Calculated properties

ZrGeSb (P4/nmm) by DFT-r2SCAN => coefficient of thermal expansion (CTE) in the a direction at 300 K 12.9 10⁻⁶/K, coefficient of linear thermal expansion (CLTE) parallel to b at 300 K 12.9 10⁻⁶/K, linear thermal expansion coefficient along the c axis at 300 K 6.5 10⁻⁶/K
SrCa3IrO6 (C2) by DFT-r2SCAN (remark: without LO-TO splitting) => ω_max(Γ) 637 cm^-1
Zr2TiNi2Pd2As4 (Pm), hole-type charge carriers by r²SCAN with spin–orbit coupling (remark: The undoped crystal's own electrons and holes change the coefficient by 10 μV/K or more up to 10²⁰ per cm³ at 300 K, up to 10²¹ at 600 K and up to 10²¹ at 900 K, and the second set's often at heavier doping and lower temperature too. Those values, of which some even have their sign reversed, hang on the overlap, and on giving electrons and holes the same relaxation time. r2SCAN can close a real gap. HSE06 gives these bands no gap) => S at carrier concentration 1e+18 cm⁻³ and T = 900 K -7 μV/K, S at carrier concentration 1e+19 cm⁻³ and T = 900 K -6 μV/K, S at carrier concentration 1e+20 cm⁻³ and T = 900 K -2 μV/K, S at carrier concentration 1e+21 cm⁻³ and T = 900 K 25 μV/K
Ba2Pb (Pnma) by HSE06 with spin–orbit coupling => intrinsic electron or hole concentration at 300 K 4.3e+16 per cm³, intrinsic electron or hole concentration at 600 K 2.4e+18 per cm³, intrinsic electron or hole concentration at 900 K 1.4e+19 per cm³
SrCaGaGeN (P21/m) by r²SCAN with spin–orbit coupling (remark: The undoped crystal's own electrons and holes change the coefficient by 10 μV/K or more up to 10¹⁸ per cm³ at 300 K, up to 10¹⁹ at 600 K and up to 10²⁰ at 900 K, and the second set's often at heavier doping and lower temperature too. Those values hang on the gap, and on giving electrons and holes the same relaxation time. r2SCAN usually makes a gap too narrow. HSE06 gives these bands a gap of 0.49 eV) => lowest principal conductivity over scattering time at 300 K without doping 0.018 ×10¹⁸ per Ω m s, lowest principal conductivity over scattering time at 600 K without doping 0.29 ×10¹⁸ per Ω m s, lowest principal conductivity over scattering time at 900 K without doping 0.86 ×10¹⁸ per Ω m s
spinel CdCr2Se4 by DFT-HSE06 => high-frequency dielectric constant 8.77, refraction index 2.96, birefringence 0.000, electronic zero-frequency reflectivity R(0) 0.245, electronic polarisability 27.2 Å³ per formula unit [measured: electronic permittivity 11.3 (spinel, 80 K), refractive index 3.02 (spinel, 298 K)]
CaHfN2 (R-3m), calculated at 600 K by DFT-r2SCAN => phononic part of the thermal conductivity for heat flow along the crystallographic a axis 7.7 W/(m K), LTC along the b-axis 7.7 W/(m K), κ_L,c 4.6 W/(m K)
PtSeS (P21/m), calculated at 600 K by r²SCAN+rVV10 => median velocity of phonons carrying heat along the best-conducting direction 2.2 km/s, median relaxation time of heat-carrying phonons along the highest-κ direction 17 ps
LiLa2FeO6 (R-3) by r²SCAN+U and HSE06 => max. polar LO freq. 691 cm^-1
SrLaAgS3 (P21/m), calculated at 300 K by r²SCAN+rVV10 => κ_L 1.2 W/(m K), isotopically pure lattice thermal conductivity 1.2 W/(m K), lattice thermal conductivity at a grain size of 100 nm 0.95 W/(m K), phonon thermal diffusivity 0.71 mm²/s, isochoric heat capacity per unit volume 1.65 MJ/(m³ K), anharmonic phonon linewidth as a percentage of phonon frequency (weighted by heat capacity) 4.6
CsMnP (P4/nmm) by DFT-HSE06 => high-frequency dielectric constant 6.98, refraction index 2.64, birefringence 0.403, electronic zero-frequency reflectivity R(0) 0.203, electronic polarisability 12.5 Å³ per formula unit
BaSrMgWO6 (F-43m), holes by r²SCAN with spin–orbit coupling => S at carrier concentration 1e+18 cm⁻³ and T = 600 K 818 μV/K, S at carrier concentration 1e+19 cm⁻³ and T = 600 K 620 μV/K, S at carrier concentration 1e+20 cm⁻³ and T = 600 K 422 μV/K, S at carrier concentration 1e+21 cm⁻³ and T = 600 K 226 μV/K
Cs2Al2O(AsO4)2 (P-1), electrons by r²SCAN with spin–orbit coupling => S at carrier concentration 1e+18 cm⁻³ and T = 900 K -545 μV/K, S at carrier concentration 1e+19 cm⁻³ and T = 900 K -348 μV/K, S at carrier concentration 1e+20 cm⁻³ and T = 900 K -164 μV/K
Zr3GeO8 (I-42m) by DFT-r2SCAN => powder SHG coefficient 3.25 pm/V, largest nonlinear optical coefficient d with fundamental and second harmonic polarised in the same direction 4.44 pm/V, Miller's rule coefficient Δ 0.060 pm/V
HfSnSi2O7 (C2) by DFT-HSE06 => high-frequency dielectric constant 3.66, refraction index 1.91, birefringence 0.100, electronic zero-frequency reflectivity R(0) 0.098, electronic polarisability 15.6 Å³ per formula unit
Sr2TaO3N (Immm) by DFT-r2SCAN => shortest Ta–O bond length 2.00 angstrom, shortest Ta–N bond length 2.03 angstrom, shortest Sr–O bond length 2.46 angstrom